Formula; Symmetry; Case; Functional; Substitution energy [eV]
Ta2Mo2CN; P-3m1; B substituting for C, 1 in 4; DFT (r2SCAN); 0.37